DFT results

1. Sr2Zr2Sb2OF2 (I4/mmm, tetragonal): r2SCAN meta-GGA formation energy -2.53 eV/atom
2. Sr4SbTe2Cl (I4/mmm, tetragonal): mBEEF (remark: doubtful: it includes the strain energy of another functional's geometry) formation energy -1.87 eV/atom
3. Cs2CdAsH (P21/m): r2SCAN meta-GGA formation energy -0.43 eV/atom
4. copper aluminum selenide (CuAl2Se4) (I-42m, tetragonal): r2SCAN+SOC (remark: doubtful: it includes the strain energy of another functional's geometry) formation energy -0.75 eV/atom
5. Zr2N2O (C2/m, monoclinic): SCAN+rVV10 (remark: doubtful: it includes the strain energy of another functional's geometry) formation energy -2.47 eV/atom
6. Zr8N3O2 (C2/m): r2SCAN+D3(BJ)-ATM formation energy -1.85 eV/atom
7. Ta-W compound Ta3W5 (Im-3m, cubic): PET-MAD-S 1.6 (machine-learned potential) formation energy -0.08 eV/atom
8. sodium aluminum selenide (NaAlSe2) (I-42d, tetragonal): HSE06 hybrid DFT formation energy -1.19 eV/atom
9. ZnSnPSb (Cc): r2SCAN meta-GGA formation energy -0.16 eV/atom
10. calcium zinc germanide (CaZnGe) (P63/mmc, hexagonal): PET-OMat-S (machine-learned potential) formation energy -0.53 eV/atom
11. Au-Sn compound Au2Sn3 (R-3c, rhombohedral): HSE06 hybrid DFT (remark: doubtful: it includes the strain energy of another functional's geometry) formation energy -0.05 eV/atom
12. calcium technetium fluoride (CaTcF6) (Fm-3m, cubic): mBEEF (remark: doubtful: it includes the strain energy of another functional's geometry) formation energy -2.87 eV/atom
13. tin niobium vanadium sulfide (SnNbVS6) (P3m1, trigonal): DFT-LDA (remark: doubtful: it includes the strain energy of another functional's geometry) formation energy -0.84 eV/atom
14. MgAsP (Pna21, orthorhombic): DFT (PBEsol) formation energy -0.27 eV/atom
15. Mg-Ni compound MgNi3 (P-4m2, tetragonal): PET-OMat-S (machine-learned potential) formation energy -0.11 eV/atom
16. tin telluride (Sn5Te6) (C2/m, monoclinic): DFT (PBEsol) formation energy -0.24 eV/atom
17. Pd3PtGe2 (C2/c): BLYP (remark: doubtful: it includes the strain energy of another functional's geometry) formation energy -0.27 eV/atom
18. magnesium niobium nitride (Mg2NbN3) (C2/c, monoclinic): WC (remark: doubtful: it includes the strain energy of another functional's geometry) formation energy -1.13 eV/atom
19. Hf-Sc-Mn-Ru compound Hf5ScMn2Ru4 (I4/mmm, tetragonal): vdW-DF2 (remark: doubtful: it includes the strain energy of another functional's geometry) formation energy -0.53 eV/atom
20. Ti-Ta-Nb compound Ti10TaNb (C2/m, monoclinic): TPSS (remark: doubtful: it includes the strain energy of another functional's geometry) formation energy 0.08 eV/atom
21. Ba2VN3 (Cmce): HSE06 hybrid DFT formation energy -1.19 eV/atom
22. barium molybdenum selenide (BaMo3Se3) (P63/m, hexagonal): HSE06 hybrid DFT (remark: doubtful: it includes the strain energy of another functional's geometry) formation energy -0.96 eV/atom
23. In2Al3GaAs4Sb2 (P1): r2SCAN+rVV10 formation energy -0.39 eV/atom
24. Zn-Ga-Al compound Zn2Ga3Al3 (Immm, orthorhombic): HSE06 hybrid DFT (remark: doubtful: it includes the strain energy of another functional's geometry) formation energy 0.06 eV/atom
25. Ti-V-Cr compound TiV2Cr (P4/mmm, tetragonal): r2SCAN+rVV10 formation energy 0.09 eV/atom
26. CaMg2AsP (Cmmm, orthorhombic): DFT (PBEsol) formation energy -0.74 eV/atom
27. Sr-Al-Sn compound Sr3Al2Sn4 (C2/m, monoclinic): MACE-MPA-0 (machine-learned potential) formation energy -0.46 eV/atom
28. tantalum molybdenum tungsten selenide (Ta2MoWSe8) (Pm, monoclinic): HSE06+D3(BJ) (remark: doubtful: it includes the strain energy of another functional's geometry) formation energy -0.78 eV/atom
29. triclinic La2W2O9: HSE06 hybrid DFT (remark: doubtful: it includes the strain energy of another functional's geometry) formation energy -2.86 eV/atom [measured: formation enthalpy = -3707 kJ/mol]
30. lanthanum molybdenum oxide (La6MoO12) (R-3, rhombohedral): DFT (PBEsol) formation energy -3.24 eV/atom
31. strontium indium arsenide (Sr2InAs2) (Cmc21, orthorhombic): optB88-vdW (remark: doubtful: it includes the strain energy of another functional's geometry) formation energy -0.97 eV/atom
32. Sn3Ge2 (R3m): r2SCAN meta-GGA formation energy 0.05 eV/atom